Calculated properties

formula	symmetry	experiment	theory	result
trigonal BaTlAs	No. 156	-	r²SCAN	cell length a 4.636 Å; c-axis length 5.449 Å; crystallographic density Dx 6.820 g/cm3; mean nearest-neighbor separation 3.054 Å; minimum atomic pair distance r_min 2.966 Å
hexagonal Ba5Sb3	No. 193	a = 9.97, c = 7.73 Å (Mn5Si3 type, X-ray diffraction)	r²SCAN	cell length a 10.12 Å; c-axis length 7.866 Å